First-principles data

Compound & Functional & Remark & 0 K bond dissociation energy [eV] \\
\hline
the gas-phase dissociation GaH2(PH3) → GaH(PH3) + H & r2SCAN-D4//ωB97X-D3(BJ) & not checked against measurements & 2.12 \\